* bare Co(0001), C atom (in C6H14N; bonded to H, N and 2 C; one of 2 alike) of the adsorbed product of the step SiH3(NiPr2) → SiH3* + NiPr2*, coverage 1.19 per nm²: PBEsol ΔSCF on r2SCAN+rVV10 geometries (remark: its lab check passed, but had no case like this; the product may have lower forms) C 1s core-level binding energy (CLBE, Fermi-level reference, aligned to one measured peak) 285.24 eV
* amorphous Ga-Zn-O with Ga:Zn = 1:5, O atom (bonded to 1 Ga and 2 Zn; 1.89 Å from the defect) at interstitial H (charge +1; as a hydroxyl; nearest metals Zn at 2.4 Å, Zn at 2.6 Å, Zn at 3.1 Å, Ga at 3.1 Å and Zn at 3.1 Å): LAK on r2SCAN geometries (remark: such values missed their lab check; a learned potential made the glass) nuclear quadrupole coupling constant C_Q of ¹⁷O 3.14 MHz
* GaAs(110) with OH and H coadsorbed one per site on all first-layer Ga and As atoms respectively, band of the O-H stretch of OH bonded to Ga (4 modes per cell) at the reacting site before the step O-H* + SiMe3(NMe2) → O-SiMe3* + HNMe2, in-plane cell area of 1.4 nm²: rev-vdW-DF2 intensity-weighted average harmonic wavenumber 3651 1/cm
* Ta diffusion in the Σ9 symmetric tilt grain boundary of fcc Rh with (221) boundary plane and [1-10] tilt axis: DFT-r2SCAN (remark: this method missed its lab check) energy of Ta in the substitutional position above its ground-state configuration there 0.00 eV, relative stability of the Ta_Rh–V_Rh pair (energy above the most stable Ta state there) 1.40 eV, Ta interstitial(cy) energy relative to the Ta ground-state configuration there 1.98 eV
* C vacancy near the 4H-SiC/nitrided SiO2 interface, polar faces, 3.8 Å into the 4H-SiC from interface 1, the Si face, (0001), of 4H-SiC against nitrided SiO2, at a site bonded to 4 Si: DFT-HSE06 (remark: one site in one model; this method missed its lab check) +1/0 trap level above the valence band edge of amorphous SiO2 4.10 eV, separation between the amorphous SiO2 conduction-band edge and the +1/0 trap level, E_C − E_t 3.38 eV, thermodynamic transition level ε(0/-2) relative to the 4H-SiC valence band maximum 2.58 eV, depth of the 0/-2 charge transition level below the conduction band edge of 4H-SiC 0.55 eV, 0/-2 trap level above the valence band edge of amorphous SiO2 5.10 eV, separation between the amorphous SiO2 conduction-band edge and the 0/-2 trap level, E_C − E_t 2.37 eV
* a single Ag adatom on Ag(110): r2SCAN+rVV10 (remark: this method missed its lab check on metal adatoms) atomic adsorption energy with respect to the isolated atom (negative means binding) -2.900 eV
* rupture of the Si–N linkage of Si(NH2)3–N(SiH3)2 (a molecular model of silicon nitride) by H3PO4 and H3O⁺ acting together in water, 3 extra explicit H2O, [preassociated etchant] = 1 M, associative mechanism: ωB97M-V/SMD//B3LYP-D4 (remark: this method missed its lab check) TS5 Gibbs energy minus the sum of the isolated reactant Gibbs energies (3 H transfers, T = 25 °C) -75.8 kJ mol⁻¹
* in-plane diffusion of the Cu interstitial within the (11-22) twin boundary in WC-type TaN: RPBE (remark: not checked against measurements) point-defect segregation energy from bulk TaN (negative if exothermic) -7.26 eV
* amorphous Ga-Zn-O with Ga:Zn = 2:1, O atom (neighbours Ga at 1.83 Å (which has 4 O), Ga at 1.85 Å (4 O), Zn at 1.97 Å (4 O)), no defects, quench #5, broadening = 1 eV, energy calibrated to expt. ZnO peak: LAK with a full core hole on r2SCAN geometries (remark: such values missed their lab check; a learned potential made the glass) onset energy of the oxygen K-edge NEXAFS spectrum at the 0.25 Mb level 532.92 eV, center of mass of the O K-edge XAS spectrum between 528 and 548 eV 538.67 eV, O K-edge XANES peak energy (peak 1 of 2) 535.8 eV, O K-edge XAS peak position (peak 2 of 2) 545.6 eV
* Ru(0001), with a full layer of H in fcc hollows, surface Ru atom (bonded to 3 H and 9 Ru, and to Si of the adsorbate; 0.2 Å above the adsorbate-free surface's top heavy atom) beside intact adsorbed SiF2, coverage 0.99 per nm²: r2SCAN+rVV10 (remark: a bond of the surface opens) Ru-H bond length (min) 1.67 Å, maximum bond distance r_max(Ru–H) 1.83 Å, shortest Ru-Ru bond distance 2.70 Å, longest Ru–Ru bond 2.80 Å, Ru–Si bond length to the adsorbate 2.46 Å
* wurtzite aluminium nitride (space group P63mc, hexagonal), pair made of an O substitutional on N and a Ge substitutional on Al, charge +1, spin 1/2, about Cs symmetry, nucleus: Al with 1 O at 1.84 Å and 3 N at 1.86 to 1.89 Å, 3.3 Å from the atom with the most spin: DD-PBE0 on HSE06 geometries (remark: this charge is never the stable one) aluminum-27 nuclear quadrupole coupling eQV_zz/h 10.4 MHz, Voronoi spin population of the atom 0.001 electrons
* unmodified tantalum (110), ordered monolayer of the amine C18H39N (R-NH2 → RNH2*, R = octadecyl), areal density 4.35 nm⁻², 1-molecule supercell: BEEF-vdW on rev-vdW-DF2 geometries (remark: not checked against measurements) monolayer formation energy per molecule from the uncoated substrate and the vapor (negative values favorable) -2.03 eV, work function Φ of the uncoated substrate 5.01 eV
* hafnium zirconate (HfZrO4) (space group Pc, monoclinic), pair made of an Y substitutional on Zr and a C substitutional on O, polar orthorhombic phase, Hf and Zr in alternate (001) planes, charge +1, on the O site with 2 Zr at 2.04 to 2.16 Å and 1 Hf at 2.13 Å, atom: C with 2 O at 1.49 to 1.50 Å, 2 Hf at 2.11 to 2.33 Å and 1 Y at 2.60 Å, part of the defect: r2SCAN ΔSCF (remark: such values missed their lab check) C 1s XPS chemical shift vs. C on the O site (q = -2) 5.27 eV, initial-state component of the C 1s XPS chemical shift, referenced to carbon substituting for oxygen in the -2 charge state 4.67 eV, final-state relaxation contribution to the C 1s BE shift (reference: C on the O sublattice at charge -2) 0.60 eV
* monoclinic gallia, Re substitutional on Ga, 4-coordinate Ga site, mean Ga–O bond length 1.84 Å, spin-only moments 0 μB (charge +4) and 1 μB (charge +3), charge +3 in a higher-lying local minimum: DFT-HSE06 (remark: one vibration describes it poorly; the host also self-traps holes; such barriers missed their lab check, and real ones can be far lower) classical hole-capture energy barrier from the crossing of the configuration-coordinate curves, initial charge +3 0.05 eV, Marcus barrier for hole capture in charge state +3 0.04 eV
* amorphous Ga-Zn oxide (Ga:Zn = 1:2), Ga atom (bonded to 4 O; to 5 O without the defect; 3.75 Å from the defect) at an O vacancy (charge +2; the missing O was bonded to 1 Ga and 3 Zn; nearest metals Zn at 2.1 Å, Ga at 2.3 Å, Zn at 2.5 Å, Zn at 2.7 Å and Zn at 2.9 Å): HSE06 on r2SCAN geometries (remark: such values missed their lab check; a learned potential made the glass; includes a lasting rearrangement of the glass) C_Q (e²qQ/h) of ⁷¹Ga -24.7 MHz
* amorphous Ga-Zn oxide (Ga:Zn = 1:1), O atom (neighbours Ga at 1.83 Å (which has 4 O), Zn at 1.94 Å (4 O), Zn at 1.99 Å (4 O)), defect-free, quenched sample 7: LAK ΔSCF on r2SCAN geometries (remark: not checked against measurements; a learned potential made the glass) O 1s BE shift vs. mean O BE of the defect-free film -0.33 eV
* amorphous multicomponent oxide with In, Ga and Zn cations in a mole ratio of 2:3:1, O atom (neighbours Ga at 1.84 Å (which has 4 O), In at 2.20 Å (6 O), In at 2.21 Å (5 O)), no defects, quench #6, broadening = 1 eV, energy calibrated to expt. ZnO peak: LAK with a full core hole on r2SCAN geometries (remark: such values missed their lab check; a learned potential made the glass) onset energy of the oxygen K-edge NEXAFS spectrum at the 0.25 Mb level 531.65 eV, center of mass of the O K-edge XAS spectrum between 528 and 548 eV 538.12 eV, O K-edge XANES peak energy (peak 1 of 5) 533.3 eV, O K-edge XAS peak position (peak 2 of 5) 536.6 eV, photon energy at the 3rd of 5 O K-edge absorption maxima 539.9 eV, photon energy of the 4th of 5 absorption maxima at the oxygen K edge 542.8 eV
* Al4Sb3As (space group P-43m), interstitial Zn, an ordered alloy: r2SCAN+rVV10 with HSE06 band edges (remark: a lower state may be missing; spin-orbit coupling matters here, and is left out) (0/+1) donor level above the valence band 0.77 eV, (0/+1) donor level below the conduction band 0.66 eV
* hydroxylated m-HfO2(-111) slab with 2.3 singly coordinated and 2.3 bridge-bonded OH groups per nm² of surface, N atom (bonded to 2 C and Si, and to Hf of the surface; one of 2 alike) of intact adsorbed SiH2(NEt2)2, coverage = 0.57/nm2: r2SCAN ΔSCF on r2SCAN+rVV10 geometries (remark: not checked against measurements) N 1s CLS relative to N bonded to 2 C and one Si in free bis(diethylamino)silane -0.71 eV, initial-state part of the N 1s shift (relative to N bonded to 2 C and Si in gaseous SiH2(NEt2)2) 0.63 eV, final-state (screening) part of the N 1s shift (relative to N bonded to 2 C and Si in gaseous SiH2(NEt2)2) -1.34 eV
* CF2 on hydroxylated MgO(111) with a bridging-OH density of 13.1 per nm², associative (non-dissociative) adsorption at 1.09 nm⁻²: HSE06-D3//r2SCAN+rVV10 (remark: not checked against measurements; at best metastable, as a reacted form is lower in r2SCAN+rVV10) adsorption energy, negative when adsorption is favourable -0.77 eV
* hexagonal vanadium(III) nitride (VN) (space group P-6m2, hexagonal), Rh substitutional on vanadium, rich limits from the elemental reference phases or the onset of spontaneous vacancy formation, neglecting secondary compound phases: DFT-r2SCAN (remark: not checked against measurements) Rh impurity formation energy in the V-rich limit, referenced to bulk Rh 4.71 eV, Rh impurity formation energy in the N-rich limit, referenced to bulk Rh 2.00 eV
* pre-reactive complex for the protonolysis reaction Sn(CH3O)Cl3 + CH3OH → Sn(CH3O)2Cl2 + HCl in the gas phase, in the singlet electronic state: r2SCAN-D4//ωB97X-D3(BJ) (remark: not checked against measurements) ΔH(298 K) relative to separated reactants -52.1 kJ mol⁻¹
* V_N–2H complex near the interface of Si3N4 on the polar GaN faces, Ga-face GaN(0001)/Si3N4, interface no. 1, 1.4 Å on the GaN side: DFT-HSE06 (remark: one site in one model; the passivant doesn't stay bonded at the defect; its depth differs with its charge; not checked against measurements) passivation energy gain relative to 2 free H atoms (positive = bound), for charge +3 both with and without the added atoms 7.35 eV, passivation energy gain relative to 2 free H atoms (positive = bound), for charge +2 both with and without the added atoms 5.73 eV, binding energy vs. 2 free H atoms (bound if > 0), Fermi energy at the valence-band maximum of GaN 7.35 eV, binding energy vs. 2 free H atoms (bound if > 0), Fermi energy at the centre of the GaN gap 5.03 eV
* reaction Ti(CH3)(NH3)Cp2* → Ti(NH3)Cp2* + CH3* on N/Ti-terminated TiN(100): harmonic transition-state theory on r2SCAN+rVV10//rev-vdW-DF2 (remark: the same calculation in rev-vdW-DF2 missed its lab check on barriers; only an estimate, as no saddle converged) 200 °C forward rate constant, log10(k/s⁻¹) 7.4, 300 °C forward rate constant, log10(k/s⁻¹) 8.4, 400 °C forward rate constant, log10(k/s⁻¹) 9.1, lg(k_rev/s⁻¹) at 300 °C, site-normalised, unit coverages 5.6